Calculated properties

## CH3CH(CH3)OH on CO-precovered Mo(110) (10.7 CO/nm²), lateral cell area: 1.12 nm²
r2SCAN+rVV10//rev-vdW-DF2 results
remark: the same calculation in rev-vdW-DF2 missed its lab check on clean surfaces
adsorption energy ΔE_ads (exothermic negative): -0.26 eV

## N2/hydroxylated wz-ZnO(0001) with a bridging OH coverage of 5.6 nm⁻², molecular adsorbate, areal density 0.92 nm⁻²
r2SCAN+rVV10 results
remark: not checked against measurements; the slab has an unscreened polarization field
adsorbate binding energy Eb (more negative = stronger binding): -0.18 eV

## Ir(acac)3 on Ir(211) with 4.4 preadsorbed Al atoms per nm², 1.82 nm² cell, acac: acetylacetonate
RPBE//rev-vdW-DF2 results
remark: the same calculation in rev-vdW-DF2 missed its lab check on clean surfaces
adsorption energy ΔE_ads (exothermic negative): 0.84 eV
change in E_ads with respect to the pristine surface (positive = less strongly bound): 1.17 eV

## H2 on ruthenium(0001) with a Me-amd precoverage of 1.9 per nm², 1.59 nm² cell, Me-amd: N,N'-dimethylacetamidinate
rev-vdW-DF2 results
remark: this method missed its lab check on clean surfaces
adsorption energy ΔE_ads (exothermic negative): -0.48 eV

## H2O2 on clean β-Si3N4(0001), molecular adsorbate, areal density 0.67 nm⁻²
ωB97M-V//r2SCAN+rVV10 results
remark: not checked against measurements; the surface is metastable, as it has a lower form; at best metastable, as a reacted form is lower in r2SCAN+rVV10
adsorbate binding energy Eb (more negative = stronger binding): -1.97 eV

## AlCl adsorbed on the Rh(111) surface with 9.9 preadsorbed AlCl per nm², lateral cell area: 1.01 nm²
r2SCAN+rVV10//rev-vdW-DF2 results
remark: the same calculation in rev-vdW-DF2 missed its lab check on clean surfaces; the layer rearranges into a higher form than its reference, and a lower one may exist; the slab's lower magnetic state isn't used
adsorption energy ΔE_ads (exothermic negative): -1.77 eV
change in E_ads with respect to the pristine surface (positive = less strongly bound): 2.10 eV

## adsorbed MoCl4 on the Mo–Si-terminated t-MoSi2(110) surface (t = tetragonal)
rev-vdW-DF2 results
remark: this method missed its lab check
adsorption energy ΔE_ads (exothermic negative): -5.08 eV
E_f [reference phases: Mo(s), HCl(g), H2(g)]: -5.55 eV

## Sc(MeCp)3 adsorbed on Al/Sc-terminated Al3Sc(111) precovered with 6.9 H per nm², lateral cell area: 2.03 nm²
optB88-vdW//rev-vdW-DF2 results
remark: the same calculation in rev-vdW-DF2 missed its lab check on clean surfaces; the surface itself rearranges; the search may have missed a lower arrangement of the layer
adsorption energy ΔE_ads (exothermic negative): -1.33 eV
change in E_ads with respect to the pristine surface (positive = less strongly bound): 0.38 eV

## Ni(dmap)2 adsorbed on Ni/Si-terminated NiSi(111) precovered with 3.9 I per nm², 1.54 nm² cell, dmap: 1-dimethylamino-2-propoxide
r2SCAN+rVV10//rev-vdW-DF2 results
remark: the same calculation in rev-vdW-DF2 missed its lab check on clean surfaces
adsorption energy ΔE_ads (exothermic negative): -4.16 eV

## ZnEt2 adsorbed on GaN(10-10), with one NH2 on each top Ga and one H on each top N, molecular adsorbate, areal density 1.01 nm⁻²
RPBE-D3//r2SCAN+rVV10 results
remark: not checked against measurements
adsorbate binding energy Eb (more negative = stronger binding): -0.72 eV

## SiCl4 adsorbate on a C54-type TiSi2(111) slab with Si termination and 3.7 preadsorbed N(CH3)2 per nm², lateral cell area: 1.36 nm²
r2SCAN+rVV10//rev-vdW-DF2 results
remark: the same calculation in rev-vdW-DF2 missed its lab check on clean surfaces
adsorption energy ΔE_ads (exothermic negative): -0.37 eV
change in E_ads with respect to the pristine surface (positive = less strongly bound): 0.01 eV

## Al(CH3)3 adsorbed at Al/Ni-terminated NiAl(110) with 2.4 nm⁻² of pre-adsorbed dmap, 1.64 nm² cell, dmap: 1-dimethylamino-2-propoxide
optB88-vdW//rev-vdW-DF2 results
remark: the same calculation in rev-vdW-DF2 missed its lab check on clean surfaces; the layer has a lower arrangement that the search missed
adsorption energy ΔE_ads (exothermic negative): -0.55 eV

## MoOCl2 adsorbed on the Si-terminated Mo3Si(110) surface precovered with 17.7 Si atoms/nm², lateral cell area: 1.35 nm²
r2SCAN+rVV10//rev-vdW-DF2 results
remark: the same calculation in rev-vdW-DF2 missed its lab check on clean surfaces; the search may have missed a lower arrangement of the layer
adsorption energy ΔE_ads (exothermic negative): -3.57 eV

## Mo(CO)6 on α-cristobalite SiO2(101) with 4.9 F/nm², molecular adsorbate, areal density 0.61 nm⁻²
r2SCAN+rVV10 results
remark: not checked against measurements
adsorbate binding energy Eb (more negative = stronger binding): -0.53 eV

## C2H4 on the clean bixbyite Y2O3(111) surface, molecular adsorbate, areal density 0.52 nm⁻²
r2SCAN+rVV10 results
adsorbate binding energy Eb (more negative = stronger binding): -0.62 eV

## aniline adsorbed on Ge(110), with one H on each top Ge atom, molecular adsorbate, areal density 0.74 nm⁻²
ωB97M-V//r2SCAN+rVV10 results
remark: not checked against measurements
adsorbate binding energy Eb (more negative = stronger binding): -0.56 eV